Computed values

HSE06 predicts that the orthorhombic antiperovskite Sr₃SiO(100) surface (3.5 Å film) has an electron affinity (EA) of 2.21 eV.
PBEsol predicts that the SrMoO₄(100) surface (#63) (3.8 Å film) has an electron affinity (EA) of 2.94 eV.
PBEsol gives the KScSe₂(11-20) surface (#160) (17.7 Å film) an electron affinity (EA) of 2.97 eV.
r2SCAN predicts that the (100) surface of Ag5F4Br (I4/m) (3.9 Å film) has an electron affinity (EA) of 4.50 eV.
r2SCAN gives the Ga₂AlB₂As₅(010) surface (#8) (5.6 Å film) an electron affinity (EA) of 4.92 eV.
r2SCAN gives the (010) surface of TlMnCl3 (Pnma) (5.6 Å film) an electron affinity (EA) of 3.42 eV.
mTASK gives a sheet of ZnPSeS₂ (#12) (2 layers) an electron affinity (EA) of 2.80 eV.
PBEsol predicts that a (10-11) slab of geikielite (MgTiO₃) (16.7 Å film) has an electron affinity (EA) of 2.81 eV.
PBEsol predicts that a neutral missing oxygen atom (v_O) (site 1 of 3) in a sheet of PdN₂O₆ (36-atom cell) (remark: doubtful) has an electron affinity (EA) of 5.27 eV.
r2SCAN+D3(BJ) gives a sheet of CaZnAsCl (#166) (1 layer) an electron affinity (EA) of 3.67 eV.
BEEF-vdW predicts that the BaZnSi(11-20) surface (#194) (8.6 Å film) has an electron affinity (EA) of 3.14 eV.
GAM gives the ordered Cd₀.₈Zn₀.₂Te(100) surface (#82) (20.2 Å film) an electron affinity (EA) of 4.24 eV.
r2SCAN+rVV10 predicts that a sheet of BiAsSe₃ (#160) (2 layers) has an electron affinity (EA) of 5.01 eV.
HSE12s predicts that the Sr₂MnO₃F(100) surface (#129) (3.8 Å film) (remark: not the ground state) has an electron affinity (EA) of 2.89 eV.
HSE06 predicts that a sheet of ZrSe₂Cl₂ has an electron affinity (EA) of 4.12 eV.
HSEsol predicts that the (11-20) surface of In3Al2N4As (R3m) (3.5 Å film) has an electron affinity (EA) of 3.67 eV.
WC predicts that the GaAlAsSb(110) surface (#26) (14.4 Å film) has an electron affinity (EA) of 3.88 eV.
r2SCAN predicts that the RbAg₃Te₂(110) surface (#12) (4.3 Å film) has an electron affinity (EA) of 2.28 eV.
MVS gives the (001) surface of In2HfO5 (Cmcm) (10.7 Å film) an electron affinity (EA) of 2.98 eV.
HISS+SOC predicts that the Rb₄Au₂O(010) surface (#12) (10.8 Å film) has an electron affinity (EA) of 1.71 eV.
vdW-DF3-opt1 gives the CsSnBi(11-20) surface (#186) (9.2 Å film) an electron affinity (EA) of 3.07 eV.
SCAN gives the RbLiSe(100) surface (#129) (6.8 Å film) an electron affinity (EA) of 1.80 eV.
HSE06 gives the ZnMoN₂(11-20) surface (#194) (7.2 Å film) an electron affinity (EA) of 3.51 eV.
HSE03 gives the (100) surface of MgZn2Se3 (I-4m2) (8.1 Å film) an electron affinity (EA) of 3.49 eV.